Computed values

Al/Ru-terminated RuAl(110) with an adlayer of O atoms, simulation cell of 1.01 nm² in the surface plane by r2SCAN+rVV10//rev-vdW-DF2 (remark: not checked against measurements; the surface itself rearranges; lies above a mixture of thinner and denser layers in rev-vdW-DF2; may be far too high, as forms that rebuild the surface were set aside; the slab's lower magnetic state isn't used) => ΔE_f per adsorbate at 13.8 nm^-2 vs. O2(g), mean -3.09 eV
adlayer of Me-amd on Al/Cu-terminated θ-CuAl2(101), 1.41 nm² cell, Me-amd: N,N'-dimethylacetamidinate by rev-vdW-DF2 (remark: not checked against measurements; the surface itself rearranges) => integral formation energy per adsorbate at 2.1 nm⁻² coverage, vs. CH4(g), NH3(g) and H2(g) 2.95 eV, integral formation energy per adsorbate at 2.8 nm⁻² coverage, vs. CH4(g), NH3(g) and H2(g) 3.00 eV
an adlayer of dmap on Al-terminated NiAl(100), 1.49 nm² cell, dmap: 1-dimethylamino-2-propoxide by optB88-vdW//rev-vdW-DF2 (remark: not checked against measurements; a forced packing, past saturation) => average formation energy ΔE_form per adsorbed species at 5.4 adsorbates/nm², with gaseous CH4, H2O, NH3 and H2 as references 3.10 eV, average formation energy ΔE_form per adsorbed species at 6.0 adsorbates/nm², with gaseous CH4, H2O, NH3 and H2 as references 3.58 eV
layer of adsorbed C2H5 on aluminum-terminated Ni2Al3 (10-11), simulation cell of 1.21 nm² in the surface plane by optB88-vdW//rev-vdW-DF2 (remark: not checked against measurements) => average formation energy per adsorbed species at 0.8 per square nanometre, relative to CH4 and H2 in the gas phase 0.40 eV, average formation energy per adsorbed species at 2.5 per square nanometre, relative to CH4 and H2 in the gas phase 0.44 eV, average formation energy per adsorbed species at 3.3 per square nanometre, relative to CH4 and H2 in the gas phase 0.44 eV, average formation energy per adsorbed species at 4.1 per square nanometre, relative to CH4 and H2 in the gas phase 0.45 eV, average formation energy per adsorbed species at 5.0 per square nanometre, relative to CH4 and H2 in the gas phase 0.56 eV, average formation energy per adsorbed species at 5.8 per square nanometre, relative to CH4 and H2 in the gas phase 0.66 eV